Computed values

When the aqueous cleavage of the Si-N bond of Si(NH2)3-NH2 (a cluster model of silicon nitride) by HF with H3PO4 (3 further explicit waters, etchant at 1 mol/L, its parts already together, associative path) is calculated with ωB97M-V/SMD//B3LYP-D4 (remark: this method missed its lab check; the change with temperature is unreliable; ωB97M-V's Si-N barriers are far below those from measured etch rates), the Gibbs free energy barrier at 80 °C (largest rise from the reactants or any preceding minimum, including off-path minima) is 107.4 kJ/mol, the decadic logarithm of the Eyring–Polanyi rate per bond in s⁻¹ at 80 °C with the pre-formed etchant complex at 1 mol dm⁻³ is -3.0, the Gibbs free energy barrier at 160 °C (largest rise from the reactants or any preceding minimum, including off-path minima) is 106.4 kJ/mol and the decadic logarithm of the Eyring–Polanyi rate per bond in s⁻¹ at 160 °C with the pre-formed etchant complex at 1 mol dm⁻³ is 0.1.

We ran RPBE on rescaled r2SCAN geometries on a freestanding 0.94-nm-thick (110)-oriented thin film of Nb in Im-3m (4 monolayers, 300 K, transport along [001]) (remark: not checked against measurements) and found that its ballistic conductance per unit width at E − E_F = -0.2 eV is 21.5 G₀/nm, its ballistic conductance per unit width at E − E_F = -0.1 eV is 21.0 G₀/nm, its ballistic conductance per unit width at E − E_F = +0.1 eV is 18.6 G₀/nm and its ballistic conductance per unit width at E − E_F = +0.2 eV is 16.9 G₀/nm.

When an O atom (bonded to 1 Ti at 1.74 Å and 1 Hf at 2.12 Å with an angle of 151°; 1.7 Å from the defect's centre; 1.9 Å into the amorphous HfO2 from the electrode's outer plane) at a Ti vacancy (in the electrode's outer plane) in a stack of amorphous HfO2 layer between (001)-oriented TiN electrodes with an additional 5.2 oxygen atoms per square nanometre is calculated with r2SCAN (remark: one small model of the interface; the stack has a lower, rebuilt form; atoms move off their sites), the Bader atomic charge Q_B(O) in the electronic ground state is -1.16 e and the number of electrons gained by the core-ionized atom in bands within ~1 eV of E_F is 0.00.

We ran harmonic transition-state theory on rev-vdW-DF2 on the reaction Al(N(CH3)2)2(acac)* → Al(N(CH3)2)2* + acac* on Al-terminated θ-CuAl2(001) (acac: acetylacetonate) (remark: this method missed its lab check on barriers; the surface itself rearranges; DFT didn't follow the whole path) and found that its log10 k_fwd (s⁻¹) at 200 °C is -0.4, its log10 k_fwd (s⁻¹) at 300 °C is 1.9, its log10 k_fwd (s⁻¹) at 400 °C is 3.5, its log10 of the backward rate constant in site⁻¹ s⁻¹ at 300 °C and unit coverages is 2.0 and its base-10 logarithm of the reactive sticking coefficient at 300 °C is 0.0.

We ran r2SCAN+rVV10 on coherently strained Ir on Al(110) (1 ML coverage) (remark: the first layer mixes with or tears the substrate; includes a change of the substrate itself) and found that its workfunction is 4.50 eV, its shortest interfacial bond length to substrate Al is 2.46 Å, its magnitude of the topmost atomic layer's Hirshfeld magnetic moment per atom (spin only) is 0.00 Bohr magnetons and its ε_d − E_F (top layer) is -2.23 eV.

When one Se atom on free-standing monolayer h-BN with a divacancy (at its landing spot on the sheet) is calculated with HSE06-D3(BJ) on r2SCAN+rVV10 geometries (remark: bonds of the sheet break open), the calculated electronic bandgap at the Gamma point (periodic sheet, 70 atoms) is 3.52 eV.

We ran binary-encounter-Bethe (BEB) theory on Hartree-Fock orbitals with an ωB97M-V threshold on gaseous SiMe2(NHtBu) (name: (tert-butylamido)dimethylsilicon) (remark: not checked against measurements) and found that its total electron-impact ionization cross section at 50 eV is 20.8 Å², its total electron-impact ionization cross section at 70 eV is 22.0 Å², its total electron-impact ionization cross section at 100 eV is 21.3 Å², its total electron-impact ionization cross section at 200 eV is 16.7 Å², its total electron-impact ionization cross section at 500 eV is 9.70 Å² and its total electron-impact ionization cross section at 1000 eV is 5.85 Å².

We ran PBEsol ΔSCF on r2SCAN+rVV10 geometries on a C atom (in a molecule with no bond to the surface; bonded to 3 H and Si; one of 6 alike) of intact adsorbed SiMe3(NHSiMe3) on low-cristobalite SiO2 (101) facet terminated by single silanols at 4.9/nm² (areal coverage of 0.61 per square nanometer) (remark: not checked against measurements) and found that its core-level C 1s binding-energy shift (relative to C bonded to 3 H and Si in gaseous SiMe3(NHSiMe3)) is -0.22 eV.

When Zn/Si co-substituted wurtzite Al0.75Sc0.25N with cation-site fractions of 4.17% Zn and 4.17% Si (no applied stress, one SQS realization with cell contents Al32Sc12Si2Zn2N48) is calculated with r2SCAN+rVV10, the mean Z*_⊥(Al), perpendicular to c is 2.62 e, the average cc component of the Born effective charge tensor of Al is 2.75 e, the mean Z*_⊥(Si), perpendicular to c is 3.22 e, the average cc component of the Born effective charge tensor of Si is 3.35 e, the mean Z*_⊥(Sc), perpendicular to c is 3.00 e and the average cc component of the Born effective charge tensor of Sc is 3.26 e.

When Mo-substituted orthorhombic Pca2_1 ZrO2 (Mo on 6.25% of cation sites) compensated by vacancies on 3.12% of cation sites (σ = 0, Zr29Mo2O64 SQS (one configuration), monodomain, direction 1 = longest axis, direction 3 = +P defined from the fluorite structure) is calculated with r2SCAN+rVV10 (remark: not checked against measurements), the piezoelectric stress constant e33 is -2.00 C m⁻², the piezoelectric stress constant e31 is -2.95 C m⁻², the piezoelectric stress constant e32 is -2.34 C m⁻², the piezoelectric stress constant e15 is -0.40 C m⁻² and the piezoelectric stress constant e24 is 0.58 C m⁻².

When interstitial C at the coincidence interface of Al3Sc(111) with Si-terminated 3C-SiC(111) (interfacial solute density of one atom per 1.16 nm², 4:13 surface cells in coincidence at 13.9°, SiC side strained by 4.1% and 4.1%) is calculated with PBEsol (remark: the same calculation in r2SCAN missed its lab check; an idealized interface, with no sites tried inside the SiC; the conductor would break within itself first), the free-surface minus interface segregation energy per solute atom (Rice-Wang, negative = embrittling), with the solute on the Al3Sc fracture surface is -0.16 eV.

We ran rev-vdW-DF2 on the dissociation of adsorbed Al(N(CH3)2) into Al* and N(CH3)2* on Mo(321) and found that its Al-N bond length in the transition state (breaking bond) is 2.58 Å, its absolute value of the transition-state imaginary frequency, frozen slab is 168 cm^-1, its net Bader charge of the adsorbate at the transition state is 0.12 e and its ZPE(TS) − ZPE(reactant state) is -0.04 eV.

We ran r2SCAN-D4//ωB97X-D3(BJ) on the gas-phase dissociative electron attachment e⁻ + Ti(iPr)(OMe)3 → Ti(OMe)3⁻ + iPr (remark: not checked against measurements) and found that its thermochemical threshold at 0 K is 2.14 eV.

When [Co(C4H13N3)(H2O)3]2+ in water (octahedral, quartet, ligand bound by 3 amine N; ligand, in any protonation state: diethylenetriamine) is calculated with ωB97M-V/SMD//B3LYP-D4 with no outer waters, the HOMO level is -9.308 eV, the lowest unoccupied molecular orbital (LUMO) energy (state may be diffuse) is 0.562 eV, the Gibbs energy of solvation in a continuum solvent is -802.1 kJ/mol and the dipole moment μ about the centre of mass is 4.26 D.

We ran RPBE-D3//r2SCAN+rVV10 on H2 on chlorine-terminated monoclinic HfO2(-111) with terminal and bridging Cl densities of 2.3 and 6.9 per nm² (molecularly adsorbed at 0.76 per nm²) (remark: not checked against measurements) and found that its binding energy to the surface (negative if bound) is -0.08 eV.

We ran HSE06 on r2SCAN geometries on an O atom (bonded to 3 In and 2 Zn; 2.92 Å from the defect) at an O vacancy holding one H (charge +1; as H on metal; the missing O was bonded to 2 In and 2 Zn; nearest metals Zn at 2.0 Å, Zn at 2.0 Å, In at 2.1 Å, Zn at 3.2 Å and Ga at 3.3 Å) in melt-quenched amorphous InGaZnO4 (quench rate 270 K/ps) (remark: such values missed their lab check; a learned potential made the glass; includes a lasting rearrangement of the glass) and found that its C_Q (e²qQ/h) of ¹⁷O is -1.30 MHz.